## Ir in Fm-3m, free-standing 0.67 nm thick (111) film, 3 atomic layers, with 7.8 Cl atoms/nm² adsorbed in an ordered layer on the top face, 300 K, current along [10-1]
r²SCAN results
remark: not checked against measurements; the adsorbed atoms are so close that they probably repel and overlap
ballistic conductance per width (Fermi level shifted by -0.2 eV): 13.5 G₀/nm
ballistic conductance per width (Fermi level shifted by -0.1 eV): 13.3 G₀/nm
ballistic conductance per width (Fermi level shifted by +0.1 eV): 13.5 G₀/nm
ballistic conductance per width (Fermi level shifted by +0.2 eV): 13.8 G₀/nm

## cubic Mo in Im-3m, freestanding (110) thin film (t = 0.67 nm), 3 atomic layers thick, top surface covered by an ordered hydrogen overlayer at 7.1 atoms nm⁻², T = 300 K, current ∥ [1-1-1]
PBEsol on rescaled r2SCAN geometries results
remark: not checked against measurements
ballistic conductance per width: 11.7 G₀/nm
ballistic conductance per cross-sectional area: 1.36 ×10¹⁵ S/m²
ratio to the bulk's ballistic conductance per area: 1.05
ratio to the bulk's conductivity (at the same constant relaxation time): 0.690
ratio to the clean film's ballistic conductance (along the same crystal direction): 0.827

## CoSi2 in Fm-3m, free-standing 1.24 nm thick (100) film, 9 atomic layers, both faces Si-terminated, with 7.1 H atoms/nm² adsorbed in an ordered layer on the top face, 300 K, current along [011]
PBEsol on rescaled r2SCAN geometries results
remark: not checked against measurements
ballistic conductance per width: 12.9 G₀/nm
ballistic conductance per cross-sectional area: 0.808 ×10¹⁵ S/m²
ratio to the bulk's ballistic conductance per area: 1.00
ratio to the bulk's conductivity (at the same constant relaxation time): 0.830
ratio to the clean film's ballistic conductance (along the same crystal direction): 0.937